[DFT-LDA] non-polar orthorhombic (Pbcn) HfO2 with Fe on 6.25% of the cation sites and compensating vacancies on 1.56% of the O sites, stress-free, one quasi-random Hf30Fe2O63 cell (remark: not checked against measurements): calculated band gap (counting any defect levels) = 0.59 eV
[HSE06 on r²SCAN+rVV10 geometries] B3-type GaN with cation-site occupancies of 12.5% Zn and 12.5% Ti, stress-free, one quasi-random Ga36Zn6Ti6N48 cell (remark: this method missed its lab check): calculated band gap (counting any defect levels) = 2.95 eV
[DFT-LDA] Ga-Nb co-doped m-HfO2 (P21/c), 12.5 cat% Ga and 12.5 cat% Nb, stress-free, one quasi-random Hf24Ga4Nb4O64 cell (remark: not checked against measurements): calculated band gap (counting any defect levels) = 2.85 eV
[HSE06 hybrid DFT] tetragonal P42/nmc phase of Hf0.5Zr0.5O2 with La (6.25% of cation sites) and Ti (3.12% of cation sites), charge-balanced by vacancies on 1.56% of the O sublattice, stress-free, one quasi-random Zr15Hf14La2TiO63 cell (remark: not checked against measurements; the tetragonal cell is distorted, and is tetragonal only on average): calculated band gap (counting any defect levels) = 5.36 eV
[HSE06 on r²SCAN+rVV10 geometries] zinc-blende-type AlN alloyed with Gd at a cation fraction of 4.17%, stress-free, one quasi-random Al46Gd2N48 cell (remark: this method missed its lab check; 4f levels left out): calculated band gap (counting any defect levels) = 4.29 eV
[HSE06 on r²SCAN+rVV10 geometries] wurtzite AlN with Mg on 8.33% of the cation sites and Hf on 8.33% of the cation sites, stress-free, one quasi-random Al40Mg4Hf4N48 cell, lowest unconstrained path found for polarization reversal in 48 formula units: calculated band gap (at the transition state) = 3.60 eV
[r²SCAN+rVV10] 180° domain wall on the (10-10) plane in wurtzite InN, the zigzag inversion boundary IDB*, at -4% biaxial strain across the polar axis (remark: not checked against measurements; one structure has almost no gap; small changes of the gap are unreliable): calculated band gap (of a single domain, on the supercell's k-mesh) = 0.00 eV, calculated band gap (with the walls, on the supercell's k-mesh) = 0.00 eV, valence band edge relative to a single domain's = 0.01 eV, conduction band edge relative to a single domain's = 0.01 eV
[TASK on r²SCAN+rVV10 geometries] bulk wurtzite Al0.67Sc0.33N, ordered alloy with zigzag chains of the rarer cation, at -2% biaxial strain in its (0001) plane (remark: not checked against measurements): calculated band gap = 4.22 eV